{"compound": "MoSi2-type PdTi₂", "method": "r2SCAN", "imaginary part of the interband dielectric function at 0.5 eV": 30, "imaginary part of the interband dielectric function at 0.75 eV": 39, "imaginary part of the interband dielectric function at 1 eV": 40, "imaginary part of the interband dielectric function at 1.25 eV": 37, "imaginary part of the interband dielectric function at 1.5 eV": 38, "imaginary part of the interband dielectric function at 2 eV": 27}
{"compound": "SnCa₅", "space_group": "Cmmm", "method": "r2SCAN", "imaginary part of the interband dielectric function at 0.5 eV": 27, "imaginary part of the interband dielectric function at 0.75 eV": 26, "imaginary part of the interband dielectric function at 1 eV": 27, "imaginary part of the interband dielectric function at 1.25 eV": 19, "imaginary part of the interband dielectric function at 1.5 eV": 19, "imaginary part of the interband dielectric function at 2 eV": 10}
{"compound": "Mg₃Sc₄Th", "space_group": "P4/mmm", "method": "r2SCAN", "imaginary part of the interband dielectric function at 0.5 eV": 83, "imaginary part of the interband dielectric function at 0.75 eV": 50, "imaginary part of the interband dielectric function at 1 eV": 32, "imaginary part of the interband dielectric function at 1.25 eV": 24, "imaginary part of the interband dielectric function at 1.5 eV": 24, "imaginary part of the interband dielectric function at 2 eV": 21}
{"compound": "Sn₂ZnBa₂", "space_group": "C2/m", "method": "r2SCAN", "imaginary part of the interband dielectric function at 3 eV": 12, "imaginary part of the interband dielectric function at 5 eV": 5.9}
{"compound": "Zn₈Cu₄Y", "space_group": "I4/mmm", "method": "r2SCAN", "imaginary part of the interband dielectric function at 3 eV": 12, "imaginary part of the interband dielectric function at 5 eV": 6.3}
{"compound": "Rh₅WZr₆", "space_group": "Immm", "method": "r2SCAN", "imaginary part of the interband dielectric function at 0.5 eV": 83, "imaginary part of the interband dielectric function at 0.75 eV": 47, "imaginary part of the interband dielectric function at 1 eV": 34, "imaginary part of the interband dielectric function at 1.25 eV": 30, "imaginary part of the interband dielectric function at 1.5 eV": 25, "imaginary part of the interband dielectric function at 2 eV": 21}
{"compound": "GaZnMg₆", "space_group": "I4/mmm", "method": "r2SCAN", "imaginary part of the interband dielectric function at 3 eV": 3.7, "imaginary part of the interband dielectric function at 5 eV": 0.95}
{"compound": "L12 AlCo₃", "method": "r2SCAN", "imaginary part of the interband dielectric function at 0.5 eV": 26, "imaginary part of the interband dielectric function at 0.75 eV": 62, "imaginary part of the interband dielectric function at 1 eV": 60, "imaginary part of the interband dielectric function at 1.25 eV": 37, "imaginary part of the interband dielectric function at 1.5 eV": 30, "imaginary part of the interband dielectric function at 2 eV": 15}
{"compound": "Rh3Ir2Pt3", "space_group": "Immm", "method": "r2SCAN", "imaginary part of the interband dielectric function at 3 eV": 14, "imaginary part of the interband dielectric function at 5 eV": 4.2}
{"compound": "Hg2TaF6", "space_group": "Cmmm", "method": "r2SCAN+rVV10", "imaginary part of the interband dielectric function at 3 eV": 0.03, "imaginary part of the interband dielectric function at 5 eV": 0.60}
{"compound": "ZnAu₄Mg₂Ba", "space_group": "R-3m", "method": "r2SCAN", "imaginary part of the interband dielectric function at 0.5 eV": 44, "imaginary part of the interband dielectric function at 0.75 eV": 34, "imaginary part of the interband dielectric function at 1 eV": 27, "imaginary part of the interband dielectric function at 1.25 eV": 31, "imaginary part of the interband dielectric function at 1.5 eV": 34, "imaginary part of the interband dielectric function at 2 eV": 23}
{"compound": "SnBi₂Ag₃Se₆", "space_group": "C2/m", "method": "r2SCAN", "imaginary part of the interband dielectric function at 3 eV": 27, "imaginary part of the interband dielectric function at 5 eV": 4.4}
{"compound": "Zr3Fe2Co", "space_group": "P4/mmm", "method": "r2SCAN", "imaginary part of the interband dielectric function at 0.5 eV": 32, "imaginary part of the interband dielectric function at 0.75 eV": 19, "imaginary part of the interband dielectric function at 1 eV": 17, "imaginary part of the interband dielectric function at 1.25 eV": 17, "imaginary part of the interband dielectric function at 1.5 eV": 19, "imaginary part of the interband dielectric function at 2 eV": 22}
{"compound": "RhSb₂", "space_group": "Pnnm", "method": "r2SCAN", "imaginary part of the interband dielectric function at 3 eV": 28, "imaginary part of the interband dielectric function at 5 eV": 11}
{"compound": "CuCo", "space_group": "R-3m", "method": "r2SCAN", "imaginary part of the interband dielectric function at 0.5 eV": 63, "imaginary part of the interband dielectric function at 0.75 eV": 75, "imaginary part of the interband dielectric function at 1 eV": 60, "imaginary part of the interband dielectric function at 1.25 eV": 45, "imaginary part of the interband dielectric function at 1.5 eV": 29, "imaginary part of the interband dielectric function at 2 eV": 20}
{"compound": "BaSr2In6", "space_group": "P6/mmm", "method": "r2SCAN", "imaginary part of the interband dielectric function at 3 eV": 12, "imaginary part of the interband dielectric function at 5 eV": 5.8}
{"compound": "Sc₅MgN₆", "space_group": "C2/m", "method": "r2SCAN", "imaginary part of the interband dielectric function at 3 eV": 5.4, "imaginary part of the interband dielectric function at 5 eV": 3.8}
{"compound": "Au₄Sc₃Ca", "space_group": "R-3m", "method": "r2SCAN", "imaginary part of the interband dielectric function at 0.5 eV": 129, "imaginary part of the interband dielectric function at 0.75 eV": 39, "imaginary part of the interband dielectric function at 1 eV": 17, "imaginary part of the interband dielectric function at 1.25 eV": 9.4, "imaginary part of the interband dielectric function at 1.5 eV": 7.2, "imaginary part of the interband dielectric function at 2 eV": 6.4}
{"compound": "SnPd₁₄Y", "space_group": "P4/mmm", "method": "r2SCAN", "imaginary part of the interband dielectric function at 0.5 eV": 97, "imaginary part of the interband dielectric function at 0.75 eV": 64, "imaginary part of the interband dielectric function at 1 eV": 43, "imaginary part of the interband dielectric function at 1.25 eV": 34, "imaginary part of the interband dielectric function at 1.5 eV": 25, "imaginary part of the interband dielectric function at 2 eV": 17}
{"compound": "PtPdRhHf", "space_group": "Pmmm", "method": "r2SCAN", "imaginary part of the interband dielectric function at 0.5 eV": 22, "imaginary part of the interband dielectric function at 0.75 eV": 27, "imaginary part of the interband dielectric function at 1 eV": 22, "imaginary part of the interband dielectric function at 1.25 eV": 18, "imaginary part of the interband dielectric function at 1.5 eV": 15, "imaginary part of the interband dielectric function at 2 eV": 23}
{"compound": "PuFeC2", "space_group": "P4/nmm", "method": "r2SCAN", "imaginary part of the interband dielectric function at 0.5 eV": 40, "imaginary part of the interband dielectric function at 0.75 eV": 34, "imaginary part of the interband dielectric function at 1 eV": 31, "imaginary part of the interband dielectric function at 1.25 eV": 29, "imaginary part of the interband dielectric function at 1.5 eV": 23, "imaginary part of the interband dielectric function at 2 eV": 22}
{"compound": "Pt2IrS6", "space_group": "C2/m", "method": "r2SCAN+rVV10", "imaginary part of the interband dielectric function at 0.5 eV": 25, "imaginary part of the interband dielectric function at 0.75 eV": 12, "imaginary part of the interband dielectric function at 1 eV": 6.5, "imaginary part of the interband dielectric function at 1.25 eV": 3.1, "imaginary part of the interband dielectric function at 1.5 eV": 5.2, "imaginary part of the interband dielectric function at 2 eV": 8.7}
{"compound": "Ag₂YLa₂", "space_group": "P2₁/m", "method": "r2SCAN", "imaginary part of the interband dielectric function at 0.5 eV": 81, "imaginary part of the interband dielectric function at 0.75 eV": 59, "imaginary part of the interband dielectric function at 1 eV": 41, "imaginary part of the interband dielectric function at 1.25 eV": 34, "imaginary part of the interband dielectric function at 1.5 eV": 27, "imaginary part of the interband dielectric function at 2 eV": 18}
{"compound": "AuNi₂Y₂", "space_group": "P4/mbm", "method": "r2SCAN", "imaginary part of the interband dielectric function at 0.5 eV": 70, "imaginary part of the interband dielectric function at 0.75 eV": 44, "imaginary part of the interband dielectric function at 1 eV": 31, "imaginary part of the interband dielectric function at 1.25 eV": 26, "imaginary part of the interband dielectric function at 1.5 eV": 25, "imaginary part of the interband dielectric function at 2 eV": 19}